Simulation summary

1. NaTi2CP (P4mm): PET-OMAD-S (machine-learned potential) G_VRH 20.23 GPa, isotropic Young's modulus in the Voigt–Reuss–Hill (VRH) scheme 53.14 GPa, elastic stiffness coefficient c11 126.2 GPa, elastic stiffness coefficient c12 73.20 GPa, elastic stiffness coefficient c13 17.28 GPa, elastic stiffness coefficient c33 44.96 GPa
2. ZnTe (F-43m): r2SCAN G_VRH 25.38 GPa, isotropic Young's modulus in the Voigt–Reuss–Hill (VRH) scheme 65.18 GPa, elastic stiffness coefficient c11 73.08 GPa, elastic stiffness coefficient c12 38.86 GPa, elastic stiffness coefficient c44 33.07 GPa; vs experiment: shear modulus 23.5 GPa, Young's modulus 61.1 GPa, C11 71.1 GPa (B3, single crystal, 295 K), C12 40.7 GPa (cubic), C44 31.2 GPa (cubic)